Computed values

## rhombohedral AlGaIn₂P₄ (R3m), at 1 gigapascals
GGA-PBEsol results
calculated smallest direct gap: 0.858 eV

## monoclinic SnGeO₄ (P2₁/c)
HSE06@PBE results
calculated smallest direct gap: 2.570 eV